Simulation summary

Crystal  Symmetry  Functional  Mean electron effective mass [electron masses]
LiAgAl2Se4  I-42m  WC  0.21